DFT results

With HSE06, we obtain for InGa2Sb3 in Cc a calculated bandgap of 0.65 eV.

With HSE06+D3, we obtain for CuHgSeBr in Pmma, orthorhombic a net magnetic moment μ of 0.00 Bohr magnetons per atom.